First-principles data

compound; space group; case; functional; remark; result
NiAl; Pm-3m; Nb migration by the vacancy mechanism, on Ni's site, paired with a vacancy of Ni; RPBE on r2SCAN geometries; "not checked against measurements; an upper bound; activation energies built on it missed their lab check"; "migration barrier (in all three dimensions) 2.41 eV; top of the highest hop in which the guest moves (above the lowest guest-vacancy pair) 1.52 eV"
Ru₂Al₃; I4/mmm, no. 139; Ga diffusing by the vacancy mechanism, substitutional on the Al site, paired with V_Al; RPBE on r2SCAN geometries; "not checked against measurements; an upper bound; activation energies built on it missed their lab check"; "migration barrier (within the (001) plane) 0.82 eV; upper bound on the migration barrier (in all three dimensions) 3.09 eV; top of the highest hop in which the guest moves (above the lowest guest-vacancy pair) 0.56 eV"
ditantalum carbide; P3̄m1, no. 164; Tiᵢ diffusion; optB86b-vdW on r2SCAN geometries; "not checked against measurements; a lower, disordered structure isn't counted"; "migration barrier (within the (001) plane) 2.24 eV; upper bound on the migration barrier (in all three dimensions) 3.04 eV; solution energy at the highest saddle (against bulk Ti) 8.77 eV"
Ta₄N₅; I4/m, no. 87; Naᵢ diffusion; optB86b-vdW on r2SCAN geometries; "not checked against measurements; a lower path may be missing"; "migration barrier (along [001]) 5.64 eV; upper bound on the migration barrier (in all three dimensions) 5.74 eV; solution energy at the highest saddle (against bulk Na) 6.04 eV"
zirconium orthosilicate; I4₁/amd, no. 141; Ptᵢ diffusion, path: the lowest for long-range travel along one line, charge 0; hybrid DFT (HSE06); not checked against measurements; migration barrier 0.72 eV
ruthenium monoaluminide; Pm3̄m, no. 221; La diffusing by the vacancy mechanism, substitutional on the Al site, paired with V_Al; RPBE on r2SCAN geometries; "not checked against measurements; a structure wasn't relaxed in its final electronic state; an upper bound; activation energies built on it missed their lab check"; "migration barrier (in all three dimensions) 3.49 eV; top of the highest hop in which the guest moves (above the lowest guest-vacancy pair) 1.64 eV"
molybdenum hemicarbide; Pbcn, no. 60; Cdᵢ diffusion, lattice constants a < c < b; DFT (r2SCAN); not checked against measurements; "migration barrier (along [001]) 0.56 eV; migration barrier (in all three dimensions) 1.69 eV; solution energy at the highest saddle (against bulk Cd) 8.17 eV"
titanium monosilicide; Pnma, no. 62; Nbᵢ diffusion, a > c > b; RPBE on r2SCAN geometries; "not checked against measurements; a lower path may be missing"; "migration barrier (within the (100) plane) 1.48 eV; migration barrier (in all three dimensions) 1.50 eV; solution energy at the highest saddle (against bulk Nb) 6.45 eV; migration barrier as a true interstitial, never resting on a host atom's site 0.74 eV"
niobium metal; Im3̄m, no. 229; Irᵢ diffusion; RPBE on r2SCAN geometries; "not checked against measurements; activation energies built on it missed their lab check"; migration barrier (in all three dimensions) 0.06 eV
tantalum mononitride; P6̄2m, no. 189; Ti diffusing by the vacancy mechanism, substitutional on the Ta site, paired with V_Ta; RPBE on r2SCAN geometries; "not checked against measurements; activation energies built on it missed their lab check"; "migration barrier (within the (001) plane) 3.65 eV; upper bound on the migration barrier (in all three dimensions) 3.67 eV; top of the highest hop in which the guest moves (above the lowest guest-vacancy pair) 2.60 eV"
diffusion of the pair of substitutional Mn and a vacancy on Si sites along the coincidence interface of tetragonal MoSi2(110) with Ti-terminated TiN(111); -; domain-matched at 4:9 surface unit cells, 0.1° twist, TiN carrying strains of 0.9% and 0.6%; DFT (r2SCAN); "this method missed its lab check; an idealized interface"; "migration barrier (along [-111]) 1.85 eV; migration barrier (in the plane, perpendicular to [-111]) 1.85 eV; migration barrier in the easiest direction minus the bulk's 1.08 eV; migration barrier in the easiest direction minus the bulk's, plus the segregation energy -0.14 eV"
RuTi; Pm3̄m, no. 221; Cr diffusing by the vacancy mechanism, substitutional on the Ru site, paired with V_Ru; PBEsol on r2SCAN geometries; "not checked against measurements; an upper bound; activation energies built on it missed their lab check"; "migration barrier (in all three dimensions) 4.16 eV; top of the highest hop in which the guest moves (above the lowest guest-vacancy pair) 3.55 eV"
TiAlN2; I41/amd; Fe migration by the vacancy mechanism, an ordered alloy, on N's site, paired with a vacancy of N; RPBE on r2SCAN geometries; "not checked against measurements; a lower path may be missing; activation energies built on it missed their lab check"; "migration barrier (in all three dimensions) 3.02 eV; top of the highest hop in which the guest moves (above the lowest guest-vacancy pair) 3.02 eV"
diffusion of the F interstitial or interstitialcy in bulk rock-salt TiN; -; -; DFT (PBEsol); not checked against measurements; migration barrier 1.18 eV
molybdenum mononitride; Pnma, no. 62; Mgᵢ diffusion, a > c > b; RPBE on r2SCAN geometries; "not checked against measurements; the perfect host can distort, which makes this less sure"; "migration barrier (along [010]) 2.08 eV; migration barrier (in all three dimensions) 2.58 eV; solution energy at the highest saddle (against bulk Mg) 8.77 eV"
Hf; P63/mmc; Au migration by the vacancy mechanism, on Hf's site, paired with a vacancy of Hf; RPBE on r2SCAN geometries; not checked against measurements; "migration barrier (within the (001) plane) 0.74 eV; upper bound on the migration barrier (in all three dimensions) 0.87 eV; top of the highest hop in which the guest moves (above the lowest guest-vacancy pair) 0.68 eV; solute-vacancy binding energy (positive if they attract) 0.12 eV"